First-principles data

According to LDA on rescaled PBEsol geometries, the [010] step on the (100) surface of iridium (Ir) in No. 225 (not reconstructed, height of one monolayer) (remark: not checked against measurements; not resolved from the numerical error) has an inverse-square step repulsion constant A (A/w² contribution to the step energy per length at separation w) of 309 meV Å.
According to r²SCAN-D4//ωB97X-D3(BJ), electron-impact cracking of CI3 gas to CI2⁺ + I + 2e⁻ (remark: not checked against measurements) has a thermochemical threshold Eth(0 K) of 9.92 eV.
At the scalar-relativistic LDA level, an isolated pair of neutral V and Pd atoms (lowest electronic state found, relative to the separate atoms) (remark: not checked against measurements) shows an interatomic potential energy U(r) at r = 2 Å of -3.294 eV.
According to rev-vdW-DF2, Al(Me-amd)Cl2 adsorption on the Al/Rh-terminated (110) surface of RhAl (Me-amd: N,N'-dimethylacetamidinate) has a ΔZPE_ads of 0.04 eV, a q_ads (Bader) of -0.24 e, an adsorption-induced work function change at a coverage of one adsorbate per 1.01 nm² of -0.59 eV and a wavenumber of the stiffest harmonic adsorbate mode of 3069 cm⁻¹.
At the DD-PBE0 on HSE06 geometries level, F on O's site next to interstitial F in alpha-quartz SiO2 in P3221 (charge -1, spin 1/2, about C1 symmetry, nucleus: Si with 3 O at 1.63 to 1.65 Å, with the most spin) (remark: this charge is never the stable one; the isotropic part lacks core polarization) shows an isotropic hyperfine constant a(²⁹Si) of -1276 MHz and an axial spin-dipolar term b of the ²⁹Si A-tensor (A∥ = a_iso + 2b) of -56.2 MHz.
At the r2SCAN meta-GGA level, an O atom (bonded to 2 In and 1 Zn; 3.59 Å from the defect) at interstitial H (charge -1; as a hydroxyl; nearest metals In at 2.4 Å, In at 2.5 Å, Zn at 2.6 Å, Zn at 2.8 Å and Ga at 3.1 Å) in low-density non-crystalline InGaZnO4 (mass density 5.24 g/cm³) (remark: not checked against measurements; a learned potential made the glass; metals trap two of the electrons, and in HSE06 such forms are almost never as stable as charge +1; includes a lasting rearrangement of the glass; without the cell's charged background, about 0.2 eV higher per unit of positive charge; with the core hole its sign may differ) shows an initial-state O 1s binding energy relative to the average for oxygen in the defect-free film of -0.58 eV and an initial-state ΔBE(O 1s) vs. the same atom without the defect of -0.17 eV.
According to r²SCAN + transition-state theory with a kT/h prefactor, regular Zn-O bonding site near the all-amorphous interface of Al2O3 on InGaZn4O7 (0.1 Å into the amorphous InGaZn4O7 from interface 2, total charge 0, reaction: Zn-O + H2 → Zn-H + H-O) (remark: one path at one site in one model; not checked against measurements) has a log10 of the forward rate constant (s⁻¹) from the ZPE-corrected barrier at 125 °C of 2.0, a log10 of the forward rate constant (s⁻¹) from the ZPE-corrected barrier at 400 °C of 6.7, a decadic logarithm of the ZPVE-corrected rate constant of the reverse reaction in s⁻¹ at 125 °C of 2.0 and a decadic logarithm of the ZPVE-corrected rate constant of the reverse reaction in s⁻¹ at 400 °C of 6.7.
At the PBEsol on rescaled r²SCAN geometries level, H trapped at a vacancy of V in VN in P-6m2 (H next to 1 N, including the vacancy's formation, H taken from H2 gas, removed V referred to the pure element) (remark: not checked against measurements) shows a solution energy without ZPE correction of 5.00 eV and a solution energy including r2SCAN zero-point energy of 5.16 eV.
According to r²SCAN+rVV10, the reaction [C5H14NSi]* + Hf(OiPr)4 → OiPr* + [C5H14NSi]Hf(OiPr)3* (Hf(OiPr)4 = tetraisopropoxohafnium) at a full inhibitor layer of (dimethylamino)trimethylsilane (bound by SiMe3(NMe2) → SiC5H14N* + ½ H2; 2.0 per nm²) on W(110) (clean surface) (lateral cell area: 1.48 nm²) (remark: not checked against measurements) has an apparent barrier (transition state vs. separated reactants) of 1.58 eV, an activation barrier from the adsorbed state of 2.42 eV and a ΔEr for forming the adsorbed products from the non-interacting reactants of 0.23 eV.
According to r²SCAN with semicore states, an O atom (bonded to 2 Ga and 1 Zn at 1.86 to 1.92 Å) in amorphous gallium-zinc oxide (1:1 Ga:Zn) (pristine, quenched model 2) (remark: such values missed their lab check; a learned potential made the glass) has a nuclear quadrupole coupling constant C_Q of ¹⁷O of 5.24 MHz.
At the r2SCAN meta-GGA level, a Zn atom (bonded to 4 O; 3.43 Å from the defect) at an O vacancy (charge +2; the missing O was bonded to 3 In and 1 Zn; nearest metals In at 2.2 Å, In at 2.6 Å, Zn at 2.7 Å, In at 2.7 Å and In at 3.3 Å) in amorphous InGaZnO_x (In/Ga/Zn molar ratio 2/1/1) (remark: such values missed their lab check; a learned potential made the glass; includes a lasting rearrangement of the glass) shows a ⁶⁷Zn C_Q of 10.5 MHz and an electric-field-gradient (EFG) asymmetry η of 0.57.
According to r²SCAN+rVV10//PBE0-D3(BJ), the gas-phase reaction RuF3 → RuF2 + F (remark: not checked against measurements; spin-orbit coupling is treated only roughly) has a molar enthalpy of reaction at 298 K of 348.7 kJ mol⁻¹.
At the rev-vdW-DF2//r²SCAN+rVV10 level, bis(ethylcyclopentadienyl)ruthenium adsorbed on amorphous HfO2 with 6.7 OH per 100 Å² of surface (lateral cell area: 1.19 nm²) (remark: not checked against measurements; crowded by its periodic images; one patch of a glass that a learned potential made) shows a molecular E_ads, negative for exothermic adsorption of -1.16 eV.
At the DFT-LDA level, brookite TiO2 with 3 Si for Ti in 8 formula units (one quasi-random cell, stress-free) (remark: the same calculation in r2SCAN+rVV10 missed its lab check; these methods wrongly put other TiO2 phases below rutile; the brookite cell's phonons weren't tested) shows an E_rel (rutile reference) of -3.6 meV per formula unit.
According to LC-ωPBE-D3(BJ)/SMD//B3LYP-D4, the wet-etch step in which aqueous OH⁻ breaks the Si-Ge bond of Si(OSiH3)2(GeH3)-GeH3 (cluster model for SiGe with native oxide on top) (3 added explicit waters, c(etchant) = 1 mol/L, along the associative path) (remark: this method missed its lab check; ωB97M-V's barriers for Ge and SiGe are far above those from measured etch rates) has a Gibbs free energy barrier at 25 °C (largest rise from the reactants or any preceding minimum) of 42.3 kJ mol⁻¹ and a lg(k/s⁻¹) per bond from Eyring theory at 25 °C and c(etchant) = 1 mol/L of 5.4.
At the RPBE//rev-vdW-DF2 level, AlH3Cl(ads) on Al3Ti(110) with Al termination (remark: the same calculation in rev-vdW-DF2 missed its lab check; some starts fell apart, so it may be short-lived) shows an energy of formation from Al(s), HCl(g) and H2(g) of -1.50 eV.